Computed values

Within HSE06, the Li-C pair (Li(i)–C(O)) in low quartz (SiO2) (M_tot = 1 μ_B at q = 0, M_tot = 0 μ_B at q = -1) is found to have a mass-weighted displacement ΔQ between charge states 0 and -1 of 1.92 amu^½ Å and a largest single-atom relaxation between charge states 0 and -1 of 0.14 Å.

the MoCl5 + SiH3 → MoCl4 + SiH3Cl reaction with all species adsorbed on Si-terminated Mo5Si3(110) was studied in RPBE//rev-vdW-DF2 (remark: this method puts whole depositions too far uphill; a bond is so stretched that an adsorbate may be little more than its pieces), where its surface reaction energy ΔE, each adsorbate in its own cell equals -0.45 eV.

the reaction AlH3(N(CH3)3)* → AlH3* + N(CH3)3* on Al-terminated γ-TiAl(110) precovered with 3.7 N(CH3)2 per nm² (surface cell area 1.37 nm²) was studied in RPBE//rev-vdW-DF2 (remark: the barrier may be far too high, as the path may not begin at the reactant's lowest pose; the layer rearranges into a higher form than its reference, and a lower one may exist; the barrier may be far too high, as the top wasn't joined to the reactant; no saddle, as the path falls straight to the products), where its maximum energy along the proposed reaction path, relative to the gas-phase reactant equals 0.50 eV.

Within HSE06-D3(BJ)//r²SCAN+rVV10 with a ωB97M-V cluster correction, the reaction Si-H* + ZnEt2 → Si-ZnEt* + C2H6 (ligand exchange on a hydrogen-ended surface) on 4H-SiC(0001), with one H on each top Si atom (0.98 nm² cell) (remark: not checked against measurements; on the hexagonally stacked one of this polytype's two terraces) is found to have a reactant Ead (negative for exothermic adsorption) of -0.52 eV, an E_rxn (non-interacting reactants to non-interacting products) of -0.92 eV, a reaction energy ΔE from non-interacting reactants to adsorbed products, desorption not included of -1.16 eV and a ΔE_des (gaseous product) of 0.24 eV.

Within r²SCAN, a Ga atom (bonded to 4 O; 3.65 Å from the defect) at an O vacancy (charge 0; the missing O was bonded to 2 Ga and 1 Zn; nearest metals Ga at 1.5 Å, Zn at 1.8 Å, In at 2.5 Å, Ga at 3.0 Å and Zn at 3.2 Å) in amorphous In-Ga-Zn oxide (In:Ga:Zn = 2:3:1) (remark: such values missed their lab check; a learned potential made the glass) is found to have a ⁷¹Ga C_Q of -11.3 MHz and a η (EFG) of 0.56.

a Ga vacancy near the interface of a SiO2 layer on a GaN(1-100) substrate (6.2 Å inside the GaN layer from interface no. 2, 4-fold N coordination) was studied in HSE06 (remark: one site in one model; a metastable level; the defect moves or rebonds away from this site; a broken-symmetry spin state; this method missed its lab check; includes rebonding), where its vertical transition level relative to the valence band maximum of GaN, q = +2 → +1 equals 1.92 eV, its reorganisation energy released in charge state +1 after vertical charge transition from +2 equals 0.79 eV and its mass-weighted displacement ΔQ between charge states +2 and +1 equals 12.5 amu^½ Å.

Within RPBE//rev-vdW-DF2, (CH3)3CN-precovered Mo(110) (2.9 (CH3)3CN per nm²) with adsorbed CH3CH2OH (surface cell area 1.75 nm²) (remark: the same calculation in rev-vdW-DF2 missed its lab check on clean surfaces) is found to have an adsorption energy, with more negative values meaning stronger binding of 0.56 eV.

Within r²SCAN+rVV10, monoclinic (P21/c) ZrO2 with Al on 3.12% of the cation sites and Cl on 1.56% of the anion sites (stress-free, one quasi-random Zr31AlO63Cl cell) (remark: not checked against measurements) is found to have a Hill bulk modulus, BH of 172 GPa and a GH of 85 GPa.

The Cu-Sr pair (Cu(i)–Sr(Hf)) in baddeleyite-type HfO2 (charge +2, spin 1/2, about C1 symmetry, nucleus: Hf with 7 O at 2.03 to 2.26 Å, 3.12 Å from the atom with the most spin) was studied in PBEsol on HSE06 geometries, where its net spin within the atom's Voronoi cell equals -0.003 electrons.

heavily cadmium-doped 3C-SiC (F-43m, doping concentration 1.5×10²¹ cm⁻³, 3.12% C-site substitution) (without spin-orbit coupling, periodic arrangement of neutral dopant atoms, undoped bulk r2SCAN cell dimensions) was studied in HSE06 on r²SCAN geometries (remark: not checked against measurements; one dopant per cell can't show mixed charge states), where its free-carrier-to-dopant ratio n_free/N_dop (carriers in host bands) equals 0.00.

A Ti-for-Ga substitution in zinc blende GaAs (q = -1, S = 2/2, without phonon–carrier scattering, n_def = 1×10²⁰ cm⁻³) was studied in r²SCAN + T-matrix and Boltzmann transport (remark: this method missed its lab check on dopants that give free carriers; the defect's scattering is probably a little low; leaves out scattering by the defect's spin or reorientation), where its LTC at 300 K with the defect modelled solely by changes in interatomic force constants equals 29.4 W/(m K).

the reaction Rh(C2H4)2(Cp)* → Rh(C2H4)2* + (Cp)* on Rh(111) precovered with 5.1 O per nm² (1.57 nm² cell) was studied in harmonic transition-state theory on rev-vdW-DF2 (remark: this method missed its lab check on clean surfaces' barriers; only an estimate, as no saddle converged; may be too fast, as any rise to the separated fragments isn't counted), where its log10 of the forward rate constant in s⁻¹ at 200 °C equals 2.4, its log10 of the forward rate constant in s⁻¹ at 300 °C equals 4.1 and its log10 of the forward rate constant in s⁻¹ at 400 °C equals 5.3.